| formula | symmetry | theory | mean Cd NN distance [Å] | mean Zn NN distance [Å] |
|---|---|---|---|---|
| Rb2ZnCdOSe2 | Cm | DFT-r2SCAN | 2.120 | 1.879 |